[PET-OMAD-S (machine-learned potential)] W2Si3Ge [Amm2, #38]: cell volume per atom = 14 Å^3/atom
[LDA+SOC] uranium dinitride (UN2) [Fm-3m, #225], (111) face, film 12.1 angstroms in thickness: surface energy per unit area = 1.4 J m⁻²
[r²SCAN] CaLa2ZrO6 [P21/c, #14]: CBM effective mass = 2.01 m0
[rMS-RPBEl] CaZn4Ge3 [P4/mmm, #123], substitutional Ga on the Ge site (Ga_Ge) (5-fold site), 1 of 12 replaced: density of states within about 0.4 eV of the Fermi energy = 0.199 states/eV per atom
[HSE12] SmOF [Pnma], (001) surface, 3.4 Å film: magnetic moment = 1.7 Bohr magnetons per atom
[optB86b-vdW] Al3P2Sb [Imm2], (010) surface, 12.1 Å film: IP = 4.8 eV
[BEEF-vdW] CoPt [P-3m1, #164], (10-10) face, film 9.2 angstroms in thickness (remark: doubtful: the cells may differ in a second way, such as a distortion that only some of them made, so their differences needn't come from the stated change): density of states within about 0.2 eV of the Fermi energy = 1.019 states/eV per atom, DOS spin polarization near EF = -50.75 %, maximum atom-resolved spin moment = 1.922 μ_B
[GGA-PBEsol] plutonium antimonide (PuSb) [Fm-3m, #225]: density of states within about 0.4 eV of the Fermi energy = 3.591 states/eV per atom, DOS spin polarization near EF = 94.47 %, maximum zone-centre vibrational frequency of the computational cell = 143.7 cm-1, maximum atom-resolved spin moment = 4.845 μ_B; vs experiment: ordered moment 0.75 μB (NaCl type, for Pu, ferromagnetic phase)
[GAM] MgCd4Se5, film, in (010) orientation,, roughly 9 Å in thickness, corresponding to a {110} face of the cubic parent: IP = 5.8 eV
[MGGAC] ZrTa2C [Cmmm, #65], (100) face, film 4.8 angstroms in thickness: density of states within about 0.2 eV of the Fermi energy = 0.732 states/eV per atom
[r²SCAN] Ba2SiTe4 [P21/m, #11]: bulk modulus B = 24 GPa
[HSE] FeZn [P4/mmm, #123], (101) face, film 10.5 angstroms in thickness (remark: doubtful: the cells may be in different spin or electronic states, so their differences needn't come from the stated change): work function = 4.6 eV
[DSH] rock-salt AgCl [Fm-3m], Te substituting for Cl, 3.7% Te (remark: doubtful): net μ_spin per cell = 1 μ_B, maximum atom-resolved spin moment = 0.405 μ_B
[LDA] Ti4AlC2S [P-6m2, #187], (11-20) face, film 7.8 angstroms in thickness: density of states within about 0.2 eV of the Fermi energy = 0.605 states/eV per atom
[r²SCAN] Hf3VN4 [Pm-3m] (remark: not the ground state): cell volume per atom = 11 Å^3/atom
[r2SCAN+D3(BJ)+SOC] Ga4AlN4P [Imm2], neutral P vacancy, 50-atom cell: density of states within about 0.4 eV of the Fermi energy = 0.099 states/eV per atom
[r²SCAN] ZrCu6Ga6 [C2/m, #12], neutral Ga vacancy (V_Ga) (site 2 of 3), relative to the pure elements, supercell of 26 atoms: ΔEf = 1.4 eV
[GGA-PBEsol] FeCo5Ga4 [P4/mmm, #123], (110) face, film 8.0 angstroms in thickness: calculated bandgap = 0.0 eV
[BEEF-vdW] ScTiNi2 [P4/mmm, #123], (110) face, film 6.4 angstroms in thickness (remark: doubtful: it includes the strain energy of another functional's geometry): surface energy per unit area = 1.5 J m⁻²
[GGA-PBEsol] Sc5RhAg4 [P4/mmm, #123], (101) face, film 9.7 angstroms in thickness: density of states within about 0.2 eV of the Fermi energy = 1.009 states/eV per atom
[GGA-PBEsol] Fe5Ni [P-1, #2] (remark: doubtful: it relaxed to a cell whose proportions differ from the given one's by over 8%): density of states within about 0.4 eV of the Fermi energy = 1.021 states/eV per atom, DOS spin polarization near EF = -24.28 %, Hill shear modulus = 73.86 GPa, E_Hill = 195.1 GPa, maximum atom-resolved spin moment = 2.538 μ_B, Poisson's ratio from the Hill-averaged bulk and shear moduli = 0.321
[GGA-PBEsol] double perovskite Ca2FeOsO6, neutral Os-on-Fe antisite defect (Os_Fe), 40-atom simulation cell (remark: doubtful: the moment doesn't fit the electron count, so bands are partly filled on this k-mesh): net μ_spin per cell = 9.331 μ_B, maximum atom-resolved spin moment = 3.550 μ_B
[GGA-PBEsol] TaRu5Si4 [P4/mmm, #123], (110) face, film 6.2 angstroms in thickness: surface energy per unit area = 2.3 J m⁻²
[LDA] NbSi3C4 [Pm], N substituting for C (site 1 of 8), 1 in 16: density of states within about 0.4 eV of the Fermi energy = 0.246 states/eV per atom
[r²SCAN] Ge3Si13 [P1], Al substituting for Ge (site 1 of 2), 1 in 6: a-axis length = 5.493 Å, unit cell dimension b = 6.727 Å, unit-cell edge length c = 10.26 Å, mean distance between the dopant and its 4 nearest neighbours = 2.433 Å, per-atom volume change ΔV/V0 = 0.525 %
[r2SCAN+D3(BJ)-ATM] Rb2OsF2Br4 [C2/m, #12], substitutional Ga on the Os site (Ga_Os), 1 of 4 replaced (remark: doubtful: it includes the strain energy of another functional's geometry): substitutional energy = -2.5 eV
[r2SCAN+D3(BJ)] Ta4MoS10 [R3m, #160], substitutional vanadium on the Ta site (site 4 of 4), 8.33% V doping: a-axis length = 3.286 Å, unit-cell edge length c = 91.35 Å, mean distance between the dopant and its 6 nearest neighbours = 2.419 Å, per-atom volume change ΔV/V0 = -0.387 %
[GGA-PBEsol] Mg2GdAg [I4/mmm]: a-axis length = 4.932 Å, unit-cell edge length c = 7.014 Å
[r²SCAN] InGa3P2Sb2 [P-4m2, #115], neutral P vacancy (V_P), relative to the pure elements, supercell of 32 atoms: ΔEf = 2.9 eV
[EAM (force field)] FeCo3Pt [P21/m, #11]: lowest zone-center optical phonon frequency (negative if imaginary) = 91.83 cm-1
[LDA] Sc6MnAs2 [P-62m, #189] (remark: doubtful: it includes the strain energy of another functional's geometry): enthalpy of formation = -0.8 eV atom⁻¹
[r²SCAN] RuSnPb [Ima2, #46]: cell volume per atom = 21 Å^3/atom